First-principles data

interstitial Ru in amorphous TiSi<sub>2</sub>O<sub>6</sub>, defect charge -1, energetically preferred site of each cell, arithmetic mean over cells
functional: r2SCAN
remark: this method missed its lab check; a learned potential made the glass
distance between Ru and the closest atom: 1.99 Å